Computed values

crystal  system  functional  nearest-neighbor distance from the molecule's Ga to inhibitor H [Å]  elevation of the precursor's Ga above the highest non-hydrogen atom of the undisturbed layer [Å]  net charge of the adsorbed molecule by Bader charge analysis [e]
clean Mo(110) surface  trimethylgallium adsorbed on a full inhibitor layer of butanethiol (bound by BuSH → C4H9S* + ½ H2; 5.9 per nm²), 1.54 nm² surface unit cell  r2SCAN+rVV10  2.56  2.7  0.00